Computed values

PBE run on tetragonal VNbO4 (space group P-421m), without spin polarization finished: calculated band gap = 0.00 eV